{"formula": "ordered Ca0.8Ba0.2Te", "sg": "I4/mmm, #139", "xc": "DFT (r2SCAN)", "density [g/cm³]": 4.425, "mean distance to the nearest neighbour [Å]": 3.181, "lattice constant a [Å]": 4.646, "lattice constant c [Å]": 32.52, "mean distance from the Ba site to its 6 nearest neighbours [Å]": 3.334}
{"formula": "Na2TlPO4", "sg": "Imm2, #44", "xc": "DFT (r2SCAN)", "calculated band gap [eV]": 3.91}
{"formula": "LaYNiCu", "sg": "Amm2", "xc": "DFT (r2SCAN)", "phonon-limited resistivity at 300 K [μΩ cm]": 58.2}
{"formula": "IrRhZnAl", "sg": "F-43m, #216", "case": "-2.4% biaxial strain in the (110) plane", "xc": "DFT (LDA)", "calculated band gap [eV]": 0.00}